Calculated properties

Calculations on Al-substituted InGaZnO4 (R3m, 11.1% of the Ga sublattice, 1.4×10²¹ cm⁻³) (host crystal with unmixed Ga and Zn layers at its undoped r2SCAN lattice constants, regularly spaced neutral dopants, without spin-orbit effects) with TASK on r2SCAN geometries (remark: not checked against measurements) yield a number of free carriers per dopant in the host's bands of 0.00.